Simulation summary

1. beta-B6O, at 600 kelvin: r2SCAN frequency below which phonons contribute 50% of κL 183 cm⁻¹, frequency below which phonons contribute 90% of κL 426 cm⁻¹